Computed values

HSE06-D3(BJ)//r²SCAN+rVV10 gives the ligand transfer O* + TiF4 → O-TiF3* + F*, which hands F to a top Si atom (originally bonded to 4 O) on amorphous SiO2 with 1.4 free OH per nm² (1.45 nm² cell) (remark: not checked against measurements; a higher saddle may lie on the way; one patch of a glass that a learned potential made; the barrier may be largely the molecule's release from another site; the site is in a strained three-membered ring; the surface is metastable, as it has a lower form) an activation barrier (from the adsorbed state) of 0.74 eV, a transition-state energy (relative to the separated reactants) of -0.21 eV and a reverse barrier of 1.79 eV.